Computed values

BN, Sn substituting for B in a sheet, 1 in 16 by r2SCAN (remark: doubtful) → IP 5.44 eV
tetragonal Pb2SSe [P4/mmm, No. 123], (110) surface plane, 6.1 Å thick film by revPBE → EA 2.81 eV